When an adatom of Hf on free-standing monolayer 2H-MoS2 is calculated with rev-vdW-DF2 (remark: the same atoms are lower as another defect; not checked against measurements), the binding energy of the free neutral atom to the sheet (positive if bound) is 2.91 eV. When Si_ad on free-standing ML 2H-MoSe2 is calculated with HSE06 (remark: the same atoms are lower as another defect; not checked against measurements), the binding energy of the free neutral atom to the sheet (positive if bound) is 1.03 eV.